Calculations on Ru_Fe in manganese iron silicide (MnFeSi2) (P4/mmm, #123) (1 of 8 replaced) with PBEsol yield an electronic density of states near the Fermi level (within about 0.4 eV) of 0.716 states/eV per atom.
With mBEEF, we obtain for hafnium rhodium carbide (Hf2Rh6C) (Fm-3m, #225) an electronic density of states near the Fermi level (within about 0.4 eV) of 0.518 states/eV per atom.
Calculations on Sn_Nb (site 1 of 2) in cobalt niobium sulfide (CoNb3S6) (P6322, #182) (1 of 12 replaced) with PBEsol yield an electronic density of states near the Fermi level (within about 0.4 eV) of 0.531 states/eV per atom.
Calculations on Sr_Ca (20-fold site) in Ca-Pt-Ni compound Ca3PtNi8 (R-3m, #166) (1 of 9 replaced) with r2SCAN yield an electronic density of states near the Fermi level (within about 0.4 eV) of 0.825 states/eV per atom, a spin polarization near E_F of -50.11 %, a net spin magnetisation per cell of 9.263 Bohr magnetons and a largest atomic spin magnetic moment of 0.515 Bohr magnetons.
Calculations on Sb_Ge (4-fold site) in barium gold zinc germanide (Ba2Au4ZnGe3) (P-4m2, #115) (16.7% Sb doping) with r2SCAN+SOC yield an electronic density of states near the Fermi level (within about 0.4 eV) of 0.428 states/eV per atom.
Calculations on v_Nb⁰ (site 2 of 2) in ordered Ta0.5Nb0.5C (P2/m, #10) (24 atoms per supercell) with PBEsol yield an electronic density of states near the Fermi level (within about 0.4 eV) of 0.306 states/eV per atom.
Calculations on Ge substituting for C (site 2 of 2) in Ti4C3O (Cmmm) (1 in 12) with r2SCAN yield an electronic density of states near the Fermi level (within about 0.4 eV) of 0.337 states/eV per atom.
With PBEsol, we obtain for Se_P in calcium ruthenium iron phosphide (CaRuFeP2) (I-4m2, #119) (1 of 10 replaced) an electronic density of states near the Fermi level (within about 0.4 eV) of 0.440 states/eV per atom.